[r²SCAN] As4GeRh10 [R-3m, No. 166]: mean Bader charge (Rh) = -0.14 e, mean Bader charge (Ge) = 0.52 e, mean Bader charge (As) = 0.22 e